DFT results

rhombohedral Sb2Te3 in R-3m, interstitial Cr
functional: r²SCAN+rVV10 with HSE06 band edges
remark: a lower state may be missing; a further charge may be stable; this method missed its lab check
highest stable charge state: 1 e
lower end of the stable charge-state range: 0.00 e

ZrCuSi in Pnma, axes b < a < c
functional: r2SCAN
a-axis lattice constant: 6.508 angstrom
unit cell dimension b: 3.923 angstrom
unit-cell edge length c: 7.250 angstrom

SiO<sub>2</sub> (amorphous, Si-CH<sub>3</sub> coverage 4.1 nm⁻²), etch step (*O)2Si(CH3)2 + HF(g) + HF(g) → (*O)2SiF(CH3) + CH4(g) + HF(g) (HF replacing CH3, with a second HF as the proton's relay), fourfold-coordinated Si, initially 1.64/1.65 Å from its O neighbors and 1.84/1.85 Å from its C neighbors, 1.85 Å bond dissociates, 1.45 nm² simulation cell
functional: transition-state theory on r²SCAN+rVV10
remark: this method missed its lab check on barriers; may include the release of crowding strain; one patch of a glass that a learned potential made; one site of one small amorphous model
common logarithm of the rate coefficient in s⁻¹ for crossing the barrier from the adsorbed state at 25 °C: -19.8
common logarithm of the rate coefficient in s⁻¹ for crossing the barrier from the adsorbed state at 250 °C: -6.3
common logarithm of the rate coefficient in s⁻¹ for crossing the barrier from the adsorbed state at 600 °C: 0.8

gaseous HfCp(OMe)2⁺, cation of: (cyclopentadienyl)dimethoxohafnium
functional: ωB97M-V//ωB97X-D3(BJ)
spin multiplicity of the ground state: 1